Relaxed structures from a DFT study of S on As's site next to a vacancy of Ga in InGaAs2 (P-4m2)

They can include metastable forms and reference structures, such as a clean host or a free molecule. Learned potentials proposed many of the starting structures, and made any amorphous part.

A periodic cell (As127Ga63In64S, charge -2), relaxed in r2SCAN:
255
Lattice="-16.6121 0 11.8449 16.6121 0 11.8449 0 16.6121 -11.8449" pbc="T T T"
As 0.022 14.583 -10.228
Ga -2.055 14.541 -8.88
Ga 2.076 14.49 -8.825
S 2.076 16.401 -7.451
In 0.026 16.581 -5.957
In 4.126 16.581 -5.957
In -0.006 12.438 -5.915
As 0.005 6.218 -4.305
As -4.156 10.38 -4.324
As -0.002 10.367 -4.314
As 4.154 10.367 -4.314
As -8.308 14.537 -4.32
As -4.149 14.54 -4.334
As 0.003 14.524 -4.327
As 4.148 14.524 -4.327
As 8.301 14.54 -4.334
Ga -6.234 10.383 -2.96
Ga -2.081 10.37 -2.954
Ga -6.224 14.539 -2.967
Ga -2.075 14.531 -2.967
Ga 2.076 14.526 -2.96
Ga 6.227 14.531 -2.966
Ga 10.376 14.539 -2.967
Ga -2.075 6.212 -2.943
Ga 2.076 6.192 -2.915
Ga 2.076 10.363 -2.948
Ga -10.386 14.55 -2.947
As -2.074 8.3 -1.591
As 2.076 8.295 -1.584
As -6.231 12.462 -1.598
As -2.077 12.457 -1.599
As 2.076 12.451 -1.595
As 6.229 12.457 -1.599
In -4.153 8.297 0.004
In 0 8.275 0.022
In 4.152 8.276 0.022
In 8.305 8.297 0.004
In -12.474 12.497 0.032
In -8.31 12.467 0.005
In -4.154 12.458 0.002
In -0.002 12.454 0.005
In 4.153 12.454 0.005
In 8.306 12.458 0.002
In 12.462 12.467 0.005
In -0.012 0.15 0.088
In -0.007 4.036 0.105
In 4.159 4.036 0.105
As -4.174 2.078 1.599
As -8.312 6.222 1.591
As -4.151 6.224 1.599
As 0.018 6.214 1.608
As 4.134 6.214 1.608
As 8.302 6.224 1.599
As -12.461 10.384 1.598
As -8.308 10.382 1.599
As -4.151 10.381 1.6
As 0.002 10.38 1.599
As 4.15 10.38 1.599
As 8.302 10.381 1.6
As 12.459 10.382 1.599
As -8.317 14.544 1.6
As -4.153 14.542 1.595
As 0 14.541 1.596
As 4.152 14.541 1.596
As 8.305 14.542 1.595
As 12.469 14.544 1.6
As -12.482 14.584 1.617
As 0.181 2.08 1.797
As 3.971 2.08 1.797
Ga -2.009 2.108 2.837
Ga -6.228 6.222 2.952
Ga -2.055 6.214 2.957
Ga 6.207 6.214 2.957
Ga -10.387 10.377 2.964
Ga -6.229 10.38 2.962
Ga -2.07 10.381 2.968
Ga 2.076 10.395 2.972
Ga 6.222 10.381 2.968
Ga 10.381 10.38 2.962
Ga -10.405 14.541 2.965
Ga -6.238 14.542 2.956
Ga -2.077 14.541 2.963
Ga 2.076 14.549 2.966
Ga 6.229 14.541 2.963
Ga 10.39 14.542 2.956
Ga 2.076 6.18 3.055
As 2.076 3.998 4.122
As -2.042 0.026 4.281
As -2.059 4.143 4.31
As 6.211 4.143 4.31
As -6.23 4.152 4.323
As -10.385 8.298 4.326
As -6.229 8.302 4.322
As -2.071 8.305 4.322
As 2.076 8.33 4.322
As 6.223 8.305 4.322
As 10.38 8.302 4.322
As -14.536 12.403 4.343
As -10.383 12.455 4.323
As -6.229 12.461 4.321
As -2.073 12.465 4.327
As 2.076 12.477 4.327
As 6.225 12.465 4.327
As 10.38 12.461 4.321
As 14.535 12.455 4.323
In 0.123 4.202 5.801
In 4.029 4.202 5.801
In -8.293 0.002 5.924
In -4.105 0.003 5.898
In 8.257 0.003 5.898
In -12.46 4.144 5.939
In -8.302 4.151 5.923
In -4.123 4.157 5.896
In 8.275 4.157 5.896
In 12.454 4.151 5.923
In -12.46 8.286 5.934
In -8.304 8.299 5.924
In -4.143 8.307 5.92
In 0.009 8.308 5.926
In 4.143 8.308 5.927
In 8.295 8.307 5.92
In 12.456 8.299 5.924
In 16.612 8.286 5.934
In -12.454 12.438 5.93
In -8.307 12.458 5.921
In -4.152 12.463 5.924
In 0.003 12.472 5.934
In 4.149 12.472 5.934
In 8.304 12.463 5.924
In 12.459 12.458 5.921
As 0.032 2.101 7.435
As 4.12 2.101 7.435
As -12.463 2.077 7.544
As -8.304 2.077 7.524
As -4.142 2.078 7.502
As 8.293 2.078 7.502
As 12.455 2.077 7.524
As -12.466 6.218 7.54
As -8.309 6.226 7.527
As -4.15 6.226 7.514
As -0.001 6.216 7.505
As 4.153 6.216 7.505
As 8.302 6.226 7.514
As 12.461 6.226 7.527
As -8.304 10.38 7.521
As -4.148 10.386 7.525
As 0 10.39 7.526
As 4.151 10.39 7.527
As 8.299 10.386 7.525
As -4.153 14.537 7.525
As 0.005 14.544 7.538
As 4.147 14.544 7.538
Ga -2.039 2.069 8.826
Ga 2.076 2.071 8.835
Ga 6.191 2.069 8.826
Ga -14.536 2.081 8.938
Ga -10.378 2.078 8.905
Ga -6.215 2.076 8.872
Ga 10.367 2.076 8.872
Ga 14.53 2.078 8.905
Ga -10.385 6.212 8.901
Ga -6.222 6.227 8.877
Ga -2.065 6.229 8.868
Ga 2.076 6.237 8.861
Ga 6.217 6.229 8.868
Ga 10.374 6.227 8.877
Ga -10.379 10.37 8.891
Ga -6.226 10.383 8.885
Ga -2.069 10.395 8.895
Ga 2.076 10.397 8.894
Ga 6.221 10.395 8.895
Ga -2.074 14.55 8.898
Ga 2.076 14.576 8.925
As -6.227 0 10.242
As -2.068 0.005 10.226
As 2.076 0.004 10.228
As 6.219 0.005 10.226
As 10.379 0 10.242
As -2.064 4.139 10.218
As 2.076 4.147 10.22
As 6.215 4.139 10.218
As -6.225 4.152 10.24
As 10.377 4.152 10.24
As -6.23 8.305 10.246
As -2.076 8.305 10.243
As 2.076 8.308 10.243
As 6.228 8.305 10.243
As 10.381 8.305 10.246
As -6.229 12.462 10.246
As -10.403 0 10.264
As -14.536 4.142 10.313
As -10.409 4.15 10.271
As 14.56 4.15 10.271
As -10.387 8.3 10.254
As -2.065 12.47 10.264
As 2.076 12.473 10.258
As 6.217 12.47 10.264
In -8.313 0.012 11.839
In -4.144 0.004 11.831
In 0.003 0.001 11.833
In 4.149 0.001 11.833
In 8.296 0.004 11.831
In 12.464 0.012 11.839
In -8.31 4.145 11.837
In -4.139 4.145 11.826
In 8.291 4.145 11.826
In 12.462 4.145 11.837
In 0.006 4.15 11.826
In 4.145 4.15 11.826
In -4.151 8.305 11.843
In 0.001 8.31 11.841
In 4.151 8.31 11.841
In 8.303 8.305 11.843
In -12.448 0.15 11.932
In 0.013 12.497 11.877
As -8.286 2.078 13.444
As -4.139 2.076 13.439
As 0.005 2.078 13.437
As 4.147 2.078 13.437
As 8.29 2.076 13.439
As -4.148 6.222 13.435
As 0.002 6.225 13.436
As 4.15 6.225 13.436
As 0.001 10.384 13.442
Ga -10.451 2.108 14.682
Ga -6.222 2.079 14.795
Ga -2.069 2.076 14.804
Ga 2.076 2.076 14.807
Ga 6.22 2.076 14.804
Ga 10.374 2.079 14.795
Ga -6.233 6.222 14.797
Ga -2.074 6.222 14.803
Ga 2.076 6.214 14.805
Ga 6.226 6.222 14.803
Ga -2.074 10.377 14.809
Ga 2.076 10.351 14.807
As -10.419 0.026 16.126
As -6.247 0.003 16.169
As -2.079 0.003 16.175
As 2.076 0.007 16.178
As 6.231 0.003 16.175
As 10.398 0.003 16.169
As -2.073 4.15 16.173
As 2.076 4.146 16.177
As -6.231 4.152 16.168
As 6.225 4.15 16.173
As -2.075 8.298 16.171
As 2.076 8.283 16.175
In -4.168 0.002 17.769
In -0.003 0.009 17.784
In 4.155 0.009 17.784
In -0.001 4.144 17.784
As 0.003 2.077 19.389
As -2.057 0 22.109
As 2.076 0.015 22.153

A periodic cell (As127Ga63In64S, charge -1, net moment 1 μB), relaxed in HSEsol:
255
Lattice="-16.4762 0 11.735 16.4762 0 11.735 0 16.4762 -11.735" pbc="T T T"
As 0.024 14.448 -10.114
Ga -2.057 14.429 -8.806
Ga 2.085 14.479 -8.686
In 4.006 16.469 -5.959
In 0.003 8.233 -5.857
In -4.115 12.36 -5.871
In 0.007 12.363 -5.863
In 4.111 12.359 -5.862
In 8.234 16.471 -5.867
As 0 6.172 -4.27
As -4.116 10.3 -4.286
As -0.001 10.298 -4.284
As 4.117 10.294 -4.282
As -8.249 14.424 -4.273
As -4.111 14.432 -4.305
As 4.113 14.439 -4.312
As 8.235 14.411 -4.287
As 0.013 14.458 -4.336
Ga -2.038 14.433 -2.965
Ga 2.057 14.417 -2.959
Ga 6.162 14.422 -2.95
Ga -2.066 6.182 -2.927
Ga 2.044 6.155 -2.885
Ga -6.178 10.301 -2.934
Ga -2.056 10.297 -2.929
Ga 2.057 10.291 -2.926
Ga 6.177 10.296 -2.931
Ga -10.312 14.426 -2.909
Ga -6.172 14.425 -2.942
Ga 10.289 14.409 -2.936
As -2.056 8.238 -1.57
As 2.058 8.234 -1.563
As -6.173 12.363 -1.584
As -2.051 12.371 -1.596
As 2.057 12.361 -1.587
As 6.173 12.363 -1.587
As 10.278 16.472 -1.588
In -0.057 0.026 0.04
In -0.057 4.093 0.04
In -4.121 8.24 0.004
In 0 8.197 0.023
In 4.122 8.234 0.015
In 0.001 12.347 -0.003
In -12.354 12.361 0.015
In -8.234 12.359 0.001
In -4.108 12.362 -0.008
In 4.115 12.362 -0.004
In 8.23 12.359 -0.002
In 12.355 12.355 0.004
In 12.328 16.467 -0.005
In 4.106 4.089 0.102
S -0.194 2.06 1.516
As -4.178 2.06 1.559
As 0.024 6.148 1.621
As -8.247 6.175 1.58
As -4.126 6.181 1.584
As 4.112 6.199 1.608
As 8.244 6.18 1.583
As -12.359 10.288 1.581
As -8.243 10.295 1.582
As -4.117 10.304 1.581
As 0 10.285 1.579
As 4.117 10.307 1.582
As 8.234 10.3 1.582
As 12.359 10.292 1.581
As -12.365 14.397 1.608
As -8.232 14.415 1.583
As -4.11 14.421 1.575
As 0.003 14.416 1.573
As 4.115 14.424 1.577
As 8.229 14.42 1.58
As 12.35 14.415 1.584
As 4.09 2.06 1.716
Ga -2.105 2.06 2.865
Ga -6.187 6.176 2.934
Ga -2.057 6.166 2.929
Ga 6.18 6.166 2.939
Ga -14.417 10.291 2.94
Ga -10.304 10.296 2.942
Ga -6.181 10.298 2.933
Ga -2.056 10.294 2.938
Ga 2.059 10.305 2.94
Ga 6.172 10.299 2.942
Ga 10.295 10.297 2.933
Ga 14.42 10.302 2.938
Ga -10.296 14.43 2.939
Ga -6.172 14.42 2.929
Ga -2.052 14.418 2.932
Ga 2.058 14.423 2.935
Ga 6.17 14.42 2.937
Ga 10.289 14.419 2.934
Ga 6.188 2.06 2.961
Ga 2.085 6.117 3.049
As 2.111 0.209 4.04
As 2.111 3.911 4.04
As -2.01 0.022 4.258
As -6.176 4.117 4.292
As -2.01 4.097 4.258
As 6.177 4.124 4.311
As -10.307 8.231 4.297
As -6.183 8.236 4.29
As -2.056 8.232 4.286
As 6.174 8.238 4.289
As 10.299 8.237 4.286
As 2.058 8.255 4.288
As -14.418 12.34 4.288
As -10.302 12.357 4.289
As -6.178 12.358 4.286
As -2.055 12.359 4.29
As 2.058 12.369 4.292
As 6.169 12.364 4.297
As 10.293 12.359 4.29
As 14.42 12.364 4.286
As -10.299 16.471 4.311
In 0.158 0.02 5.743
In 0.158 4.099 5.742
In -4.079 0.014 5.835
In -4.079 4.106 5.835
In 4.006 4.126 5.776
In -8.237 0.003 5.876
In -12.361 4.115 5.883
In -8.237 4.116 5.876
In 8.234 4.124 5.868
In 12.359 4.121 5.867
In -12.366 8.226 5.885
In -8.244 8.231 5.875
In -4.115 8.235 5.864
In 0.007 8.232 5.872
In 4.111 8.236 5.873
In 8.233 8.241 5.864
In 12.358 8.24 5.867
In -8.243 12.354 5.864
In -4.118 12.355 5.867
In 0.003 12.363 5.878
In 4.11 12.37 5.885
In 8.232 12.364 5.875
In -4.117 16.474 5.867
As -4.11 2.06 7.434
As 0.026 2.06 7.378
As 4.111 2.06 7.386
As 8.232 2.06 7.443
As 12.349 2.06 7.446
As 0.013 6.137 7.399
As -4.111 6.164 7.43
As 4.113 6.157 7.423
As 8.235 6.185 7.447
As 12.354 6.18 7.45
As -8.238 10.295 7.449
As -4.116 10.295 7.449
As 8.238 10.3 7.449
As -4.122 14.415 7.45
As -12.368 2.06 7.471
As -8.248 2.06 7.463
As -12.376 6.165 7.476
As -8.249 6.171 7.462
As -0.001 10.298 7.451
As 4.117 10.302 7.453
As 0 14.423 7.465
As 4.1 14.43 7.476
Ga -14.423 2.06 8.84
Ga -10.309 2.06 8.83
Ga -6.171 2.06 8.795
Ga -2.023 2.06 8.753
Ga 2.068 2.06 8.753
Ga 6.145 2.06 8.763
Ga 10.283 2.06 8.796
Ga 14.404 2.06 8.802
Ga -10.312 6.169 8.826
Ga -6.172 6.171 8.793
Ga -2.038 6.162 8.77
Ga 2.057 6.178 8.776
Ga 6.162 6.173 8.785
Ga 10.289 6.186 8.799
Ga -6.177 10.294 8.801
Ga -2.056 10.298 8.806
Ga 2.057 10.305 8.809
Ga 6.177 10.299 8.804
Ga -2.066 14.413 8.808
Ga 2.044 14.441 8.85
As -2.049 0.01 10.133
As 2.058 0.004 10.132
As 6.166 0.007 10.138
As -2.049 4.109 10.133
As 2.058 4.115 10.132
As 6.166 4.113 10.138
As 10.278 4.123 10.147
As -2.051 8.225 10.139
As 2.057 8.235 10.148
As 6.173 8.232 10.148
As -10.324 0.009 10.194
As -6.177 0.003 10.154
As -14.43 4.091 10.229
As -10.324 4.111 10.194
As -6.177 4.116 10.154
As 14.393 4.117 10.157
As -10.298 8.24 10.162
As -6.173 8.232 10.151
As 10.296 8.243 10.158
As -6.18 12.352 10.158
As -2.056 12.357 10.165
As 2.058 12.362 10.172
As 6.178 12.356 10.162
In -8.239 0.002 11.742
In -4.106 0.004 11.722
In 0.007 -0.001 11.72
In 4.108 0.002 11.72
In 8.216 0.001 11.727
In -8.239 4.117 11.742
In -4.106 4.115 11.722
In 0.007 4.12 11.72
In 4.108 4.118 11.72
In 8.216 4.119 11.727
In 12.328 4.128 11.73
In -8.234 8.236 11.736
In -4.108 8.233 11.727
In 0.001 8.248 11.732
In 4.115 8.234 11.731
In 8.23 8.237 11.733
In -12.37 0.03 11.837
In 0 12.398 11.758
As -8.229 2.06 13.322
As -4.111 2.06 13.311
As 0.001 2.06 13.307
As 4.109 2.06 13.309
As 8.214 2.06 13.312
As -4.11 6.174 13.31
As 0.003 6.18 13.308
As 4.115 6.172 13.312
As 0 10.311 13.314
Ga -6.169 2.06 14.671
Ga -2.052 2.06 14.667
Ga 2.055 2.06 14.668
Ga 6.16 2.06 14.671
Ga 10.264 2.06 14.672
Ga -6.172 6.175 14.664
Ga -2.052 6.178 14.667
Ga 2.058 6.172 14.67
Ga 6.17 6.175 14.672
As -6.175 -0.001 16.024
As -2.053 0.001 16.025
As 2.06 0.004 16.028
As 6.175 0.003 16.031
As 10.3 0.002 16.027
As -6.175 4.12 16.024
As -2.053 4.118 16.025
As 2.059 4.115 16.028
As 6.175 4.117 16.031
As -2.055 8.236 16.025
As 2.058 8.226 16.027
In 0.002 0.003 17.614
In 4.116 0.005 17.618
In 0.002 4.116 17.614
As 0 2.06 19.201
As -2.084 0.002 21.892
As 2.046 0.028 21.964

A periodic cell (As127Ga63In64S, charge -2), relaxed in HSEsol:
255
Lattice="-16.4762 0 11.735 16.4762 0 11.735 0 16.4762 -11.735" pbc="T T T"
As 0.021 14.467 -10.138
Ga -2.039 14.423 -8.798
Ga 2.059 14.38 -8.743
S 2.059 16.281 -7.384
In -0.006 12.338 -5.861
In 0.03 16.448 -5.904
In 4.088 16.448 -5.904
As 0.006 6.168 -4.269
As -4.122 10.296 -4.287
As -0.003 10.283 -4.278
As 4.12 10.283 -4.278
As -8.242 14.419 -4.282
As -4.115 14.423 -4.298
As 0.004 14.407 -4.292
As 4.114 14.407 -4.292
As 8.233 14.423 -4.298
Ga 2.059 6.141 -2.889
Ga -2.056 6.16 -2.914
Ga -6.183 10.298 -2.933
Ga -2.064 10.286 -2.927
Ga 2.059 10.279 -2.921
Ga -10.303 14.432 -2.918
Ga -6.174 14.421 -2.939
Ga -2.058 14.414 -2.94
Ga 2.059 14.408 -2.932
Ga 6.176 14.414 -2.94
Ga 10.292 14.421 -2.939
As -2.056 8.232 -1.573
As 2.059 8.228 -1.568
As -6.18 12.36 -1.581
As -2.059 12.356 -1.582
As 2.059 12.35 -1.578
As 6.177 12.356 -1.582
In -4.119 8.229 0.004
In 0.001 8.208 0.021
In 4.117 8.208 0.021
In 8.237 8.229 0.004
In -12.372 12.396 0.032
In -8.242 12.365 0.004
In -4.12 12.357 0.002
In -0.001 12.352 0.005
In 4.119 12.352 0.005
In 8.237 12.357 0.001
In 12.36 12.365 0.004
In -0.008 0.154 0.092
In -0.002 4 0.108
In 4.12 4 0.108
As -4.131 2.061 1.583
As -8.244 6.171 1.572
As -4.116 6.172 1.581
As 0.018 6.162 1.589
As 4.099 6.162 1.589
As 8.234 6.172 1.581
As -12.359 10.301 1.578
As -8.24 10.297 1.58
As -4.117 10.296 1.582
As 0.001 10.294 1.58
As 4.117 10.294 1.58
As 8.234 10.296 1.582
As 12.357 10.297 1.58
As -8.249 14.425 1.582
As -4.119 14.423 1.577
As 0 14.422 1.577
As 4.118 14.422 1.577
As 8.237 14.423 1.577
As 12.366 14.425 1.582
As -12.38 14.467 1.597
As 0.21 2.066 1.793
As 3.908 2.066 1.793
Ga -1.979 2.091 2.811
Ga -6.176 6.171 2.925
Ga -2.038 6.163 2.929
Ga 6.156 6.163 2.929
Ga -10.301 10.293 2.937
Ga -6.178 10.295 2.934
Ga -2.054 10.295 2.94
Ga 2.059 10.305 2.943
Ga 6.171 10.295 2.94
Ga 10.296 10.295 2.934
Ga -10.32 14.423 2.937
Ga -6.187 14.423 2.929
Ga -2.06 14.422 2.935
Ga 2.059 14.428 2.938
Ga 6.178 14.422 2.935
Ga 10.304 14.423 2.929
Ga 2.059 6.119 3.025
As 2.059 3.936 4.069
As -2.023 0.028 4.244
As -6.178 4.118 4.288
As -2.041 4.108 4.274
As 6.159 4.108 4.274
As -10.3 8.23 4.289
As -6.178 8.234 4.286
As -2.054 8.236 4.285
As 6.172 8.236 4.285
As 10.296 8.234 4.286
As 2.059 8.254 4.283
As -14.417 12.307 4.306
As -10.298 12.354 4.286
As -6.177 12.36 4.285
As -2.056 12.362 4.29
As 2.059 12.371 4.29
As 6.174 12.362 4.29
As 10.295 12.36 4.285
As 14.416 12.354 4.286
In 0.127 4.164 5.741
In 3.991 4.164 5.741
In -4.07 0.005 5.843
In 8.188 0.005 5.843
In -4.089 4.122 5.842
In 8.207 4.122 5.842
In -8.225 0.002 5.869
In -12.358 4.11 5.884
In -8.235 4.117 5.869
In 12.352 4.117 5.869
In -12.358 8.219 5.878
In -8.237 8.231 5.87
In -4.109 8.239 5.865
In 0.01 8.237 5.871
In 4.108 8.237 5.871
In 8.227 8.239 5.865
In 12.355 8.231 5.87
In 16.476 8.219 5.878
In -12.352 12.338 5.874
In -8.239 12.356 5.865
In -4.118 12.361 5.869
In 0.003 12.369 5.878
In 4.115 12.369 5.878
In 8.236 12.362 5.869
In 12.357 12.356 5.865
As -4.108 2.061 7.43
As 0.032 2.084 7.362
As 4.085 2.084 7.362
As 8.226 2.061 7.43
As -4.117 6.175 7.441
As 0 6.161 7.429
As 4.118 6.161 7.429
As 8.234 6.175 7.441
As -8.236 10.296 7.448
As -12.362 2.059 7.47
As -8.237 2.06 7.452
As 12.355 2.06 7.452
As -12.364 6.168 7.466
As -8.243 6.174 7.455
As 12.361 6.174 7.455
As -4.114 10.301 7.451
As 0.001 10.303 7.452
As 4.117 10.303 7.452
As 8.231 10.301 7.451
As -4.117 14.419 7.453
As 0.006 14.424 7.464
As 4.112 14.424 7.464
Ga -2.021 2.052 8.744
Ga 6.139 2.052 8.744
Ga -10.294 2.061 8.823
Ga -6.165 2.059 8.79
Ga 2.059 2.055 8.754
Ga 10.283 2.059 8.79
Ga 14.412 2.061 8.823
Ga -10.302 6.16 8.821
Ga -6.173 6.176 8.795
Ga -2.048 6.176 8.784
Ga 2.059 6.185 8.778
Ga 6.165 6.176 8.784
Ga 10.29 6.176 8.795
Ga -10.295 10.286 8.808
Ga -6.175 10.298 8.802
Ga -2.052 10.309 8.812
Ga 2.059 10.312 8.811
Ga 6.17 10.309 8.812
Ga -2.055 14.432 8.817
Ga 2.059 14.457 8.842
Ga -14.417 2.063 8.855
As -2.051 0.007 10.134
As 2.059 0.005 10.138
As 6.169 0.007 10.134
As -6.176 4.117 10.149
As -2.047 4.105 10.128
As 2.059 4.114 10.129
As 6.165 4.105 10.128
As 10.294 4.118 10.149
As -2.059 8.236 10.15
As 6.177 8.236 10.15
As -10.322 0.001 10.176
As -6.178 0.001 10.151
As 10.296 0.001 10.151
As -14.417 4.108 10.22
As -10.328 4.114 10.183
As 14.445 4.114 10.183
As -10.302 8.232 10.162
As -6.179 8.237 10.154
As 2.059 8.24 10.15
As 10.297 8.237 10.154
As -6.178 12.36 10.154
As -2.047 12.368 10.172
As 2.059 12.371 10.166
As 6.165 12.368 10.172
In -8.247 0.013 11.729
In -4.111 0.005 11.722
In 0.003 0.001 11.723
In 4.115 0.001 11.723
In 8.229 0.005 11.722
In 12.364 0.013 11.729
In -8.244 4.11 11.728
In -4.107 4.111 11.717
In 0.006 4.117 11.717
In 4.112 4.117 11.717
In 8.225 4.111 11.717
In 12.362 4.11 11.728
In -4.117 8.237 11.733
In 0.001 8.242 11.731
In 4.117 8.242 11.731
In 8.234 8.237 11.733
In -12.351 0.154 11.827
In 0.014 12.396 11.767
As -8.227 2.061 13.318
As -4.108 2.059 13.312
As 0.004 2.061 13.309
As 4.114 2.061 13.309
As 8.226 2.059 13.312
As -4.115 6.171 13.307
As 0.001 6.175 13.308
As 4.116 6.174 13.308
As 0 10.301 13.313
Ga -10.379 2.091 14.546
Ga -6.176 2.062 14.659
Ga -2.054 2.059 14.667
Ga 2.059 2.059 14.67
Ga 6.171 2.059 14.667
Ga 10.294 2.062 14.659
Ga -6.182 6.171 14.66
Ga -2.058 6.171 14.666
Ga 2.059 6.164 14.667
Ga 6.175 6.171 14.666
Ga -2.057 10.293 14.671
Ga 2.059 10.27 14.669
As -10.335 0.028 15.979
As -6.196 0.003 16.023
As -2.063 0.003 16.029
As 2.059 0.006 16.031
As 6.181 0.003 16.029
As 10.314 0.003 16.023
As -6.18 4.118 16.023
As -2.056 4.116 16.027
As 2.059 4.113 16.03
As 6.174 4.116 16.027
As -2.058 8.23 16.024
As 2.059 8.218 16.028
In -4.133 0.002 17.604
In -0.003 0.008 17.618
In 4.121 0.008 17.618
In -0.001 4.11 17.619
As 0.003 2.059 19.205
As -2.036 0.001 21.911
As 2.059 0.015 21.951
